{"compound": "Mo3O12Y2", "space_group": "C2/c", "method": "DFT-r2SCAN", "elastic constant (C11) [GPa]": 130, "elastic constant (C12) [GPa]": 30.3, "elastic constant (C13) [GPa]": 74.6, "elastic constant (C22) [GPa]": 128, "elastic constant (C23) [GPa]": 60.7, "elastic constant (C33) [GPa]": 132}
{"compound": "CsAlSiO4", "space_group": "Pna21", "method": "DFT-r2SCAN", "elastic constant (C11) [GPa]": 51.0, "elastic constant (C12) [GPa]": 44.7, "elastic constant (C13) [GPa]": 39.4, "elastic constant (C22) [GPa]": 101, "elastic constant (C23) [GPa]": 23.2, "elastic constant (C33) [GPa]": 129}
{"compound": "La13Zn2", "space_group": "P-1", "method": "DFT-r2SCAN", "elastic constant (C11) [GPa]": 44.1, "elastic constant (C12) [GPa]": 12.0, "elastic constant (C13) [GPa]": 13.0, "elastic constant (C22) [GPa]": 46.5, "elastic constant (C23) [GPa]": 19.7, "elastic constant (C33) [GPa]": 39.5}
{"compound": "Mn2O(BO3)", "space_group": "P21/c", "method": "r²SCAN+U", "elastic constant (C11) [GPa]": 172, "elastic constant (C12) [GPa]": 90.5, "elastic constant (C13) [GPa]": 87.2, "elastic constant (C22) [GPa]": 249, "elastic constant (C23) [GPa]": 117, "elastic constant (C33) [GPa]": 279}
{"compound": "B4CaRh", "space_group": "Cmmm", "method": "DFT-r2SCAN", "elastic constant (C44) [GPa]": 162, "elastic constant (C55) [GPa]": 152, "elastic constant (C66) [GPa]": 185}
{"compound": "O5Sc2Se", "space_group": "P21/c", "method": "DFT-r2SCAN", "elastic constant (C46) [GPa]": -3.7}
{"compound": "La4C7", "space_group": "P21/c", "method": "DFT-r2SCAN", "elastic constant (C44) [GPa]": 30.6, "elastic constant (C55) [GPa]": 45.6, "elastic constant (C66) [GPa]": 41.8, "elastic constant (C15) [GPa]": 4.9, "elastic constant (C25) [GPa]": 11.7, "elastic constant (C35) [GPa]": -8.0}
{"compound": "Mn2Pt3Sr", "space_group": "P6/mmm", "method": "DFT-r2SCAN", "elastic constant (C11) [GPa]": 186, "elastic constant (C12) [GPa]": 66.0, "elastic constant (C13) [GPa]": 89.6, "elastic constant (C33) [GPa]": 246, "elastic constant (C44) [GPa]": 55.1}
{"compound": "MnO4Sr", "space_group": "P21/c", "method": "r²SCAN+U", "elastic constant (C44) [GPa]": 24.9, "elastic constant (C55) [GPa]": 19.7, "elastic constant (C66) [GPa]": 23.0, "elastic constant (C15) [GPa]": -1.0, "elastic constant (C25) [GPa]": -7.6, "elastic constant (C35) [GPa]": -5.4}
{"compound": "Sr2AuN", "space_group": "Cmcm", "method": "DFT-r2SCAN", "elastic constant (C11) [GPa]": 89.4, "elastic constant (C12) [GPa]": 28.1, "elastic constant (C13) [GPa]": 27.8, "elastic constant (C22) [GPa]": 94.2, "elastic constant (C23) [GPa]": 37.3, "elastic constant (C33) [GPa]": 97.8}
{"compound": "Na4UO2(CO3)3", "space_group": "Cc", "method": "DFT-r2SCAN", "elastic constant (C44) [GPa]": 11.2, "elastic constant (C55) [GPa]": 13.6, "elastic constant (C66) [GPa]": 32.8, "elastic constant (C15) [GPa]": -3.6, "elastic constant (C25) [GPa]": -3.9, "elastic constant (C35) [GPa]": -6.2}
{"compound": "Hf3Zr", "space_group": "Imm2", "method": "DFT-r2SCAN", "elastic constant (C44) [GPa]": 54.2, "elastic constant (C55) [GPa]": 55.6, "elastic constant (C66) [GPa]": 54.0}
{"compound": "La2Pd6Si", "space_group": "Immm", "method": "DFT-r2SCAN", "remark": "elastically unstable", "elastic constant (C44) [GPa]": -9.3, "elastic constant (C55) [GPa]": 6.4, "elastic constant (C66) [GPa]": 39.0}
{"compound": "C12H11BrO4", "space_group": "P-1", "method": "r²SCAN+rVV10", "elastic constant (C44) [GPa]": 6.9, "elastic constant (C55) [GPa]": 7.6, "elastic constant (C66) [GPa]": 11.8, "elastic constant (C14) [GPa]": -3.4, "elastic constant (C15) [GPa]": 6.9, "elastic constant (C16) [GPa]": -7.5}
{"compound": "Au3Ba4In", "space_group": "Pmm2", "method": "DFT-r2SCAN", "elastic constant (C11) [GPa]": 37.8, "elastic constant (C12) [GPa]": 25.8, "elastic constant (C13) [GPa]": 22.3, "elastic constant (C22) [GPa]": 47.9, "elastic constant (C23) [GPa]": 21.8, "elastic constant (C33) [GPa]": 40.9}
{"compound": "B2Ta3", "space_group": "P4/mbm", "method": "DFT-r2SCAN", "elastic constant (C11) [GPa]": 562, "elastic constant (C12) [GPa]": 117, "elastic constant (C13) [GPa]": 150, "elastic constant (C33) [GPa]": 491, "elastic constant (C44) [GPa]": 216, "elastic constant (C66) [GPa]": 168}
{"compound": "Y2Au4AlSi3", "space_group": "P-4m2", "method": "DFT-r2SCAN", "elastic constant (C11) [GPa]": 195, "elastic constant (C12) [GPa]": 77.7, "elastic constant (C13) [GPa]": 98.2, "elastic constant (C33) [GPa]": 190, "elastic constant (C44) [GPa]": 56.7, "elastic constant (C66) [GPa]": 52.5}
{"compound": "Al9BaIr2", "space_group": "P6/mmm", "method": "DFT-r2SCAN", "elastic constant (C11) [GPa]": 174, "elastic constant (C12) [GPa]": 72.8, "elastic constant (C13) [GPa]": 45.9, "elastic constant (C33) [GPa]": 168, "elastic constant (C44) [GPa]": 71.1}
{"compound": "Sc4C2As", "space_group": "Cmcm", "method": "DFT-r2SCAN", "elastic constant (C11) [GPa]": 249, "elastic constant (C12) [GPa]": 67.9, "elastic constant (C13) [GPa]": 64.7, "elastic constant (C22) [GPa]": 199, "elastic constant (C23) [GPa]": 83.6, "elastic constant (C33) [GPa]": 214}
{"compound": "Cr4Mo3W", "space_group": "Pmmm", "method": "DFT-r2SCAN", "elastic constant (C44) [GPa]": 169, "elastic constant (C55) [GPa]": 102, "elastic constant (C66) [GPa]": 102}
{"compound": "LaMg4Ga2", "space_group": "Cmmm", "method": "DFT-r2SCAN", "elastic constant (C11) [GPa]": 87.4, "elastic constant (C12) [GPa]": 34.0, "elastic constant (C13) [GPa]": 37.4, "elastic constant (C22) [GPa]": 80.0, "elastic constant (C23) [GPa]": 36.4, "elastic constant (C33) [GPa]": 84.2}
{"compound": "Mg5AgIn6", "space_group": "Immm", "method": "DFT-r2SCAN", "elastic constant (C11) [GPa]": 85.1, "elastic constant (C12) [GPa]": 33.8, "elastic constant (C13) [GPa]": 32.3, "elastic constant (C22) [GPa]": 85.9, "elastic constant (C23) [GPa]": 34.3, "elastic constant (C33) [GPa]": 84.7}
{"compound": "AlCuLaZn2", "space_group": "Imm2", "method": "DFT-r2SCAN", "elastic constant (C44) [GPa]": 53.8, "elastic constant (C55) [GPa]": 49.5, "elastic constant (C66) [GPa]": 20.3}
{"compound": "O8SrTiV2", "space_group": "C2/m", "method": "DFT-r2SCAN", "elastic constant (C44) [GPa]": 48.2, "elastic constant (C55) [GPa]": 31.2, "elastic constant (C66) [GPa]": 36.7, "elastic constant (C15) [GPa]": -23.1, "elastic constant (C25) [GPa]": -11.5, "elastic constant (C35) [GPa]": -3.2}